| Crystal | Case | Theory | Remark | net Ir gain per ALD cycle at a substrate temperature of 300 °C [atoms/nm²] |
|---|---|---|---|---|
| thermal ALD of iridium films on Ir(111) from IrH(PF₃)₄, with CH₃CH(CH₃)OH as the second reactant | doses: 10 Pa for 2 s then 100 Pa for 10 s, with 5 s purges | a mean-field microkinetic model on optB88-vdW//rev-vdW-DF2 (worse than guessing on published processes) | this model missed its lab check; no growth of Ir, with solid C favoured; that may be false, as this functional puts deposition too far uphill | 0.0083 |